Computed values

At the LAK on r2SCAN geometries level, an O atom (neighbours Ga at 1.82 Å (which has 4 O), Zn at 1.95 Å (4 O), In at 2.02 Å (6 O), In at 2.61 Å (6 O); 3.82 Å from the defect) at an O vacancy (charge +2; the missing O was bonded to 1 In, 1 Ga and 1 Zn; nearest metals Zn at 2.3 Å, In at 3.3 Å, Ga at 3.3 Å and In at 3.6 Å) in low-density a-InGaZnO<sub>4</sub> (ρ = 4.75 g/cm³) (remark: such values missed their lab check; a learned potential made the glass; the sign means little, as η is near 1) shows a C_Q(¹⁷O) of 3.65 MHz and an asymmetry parameter η of the electric field gradient tensor of 0.88.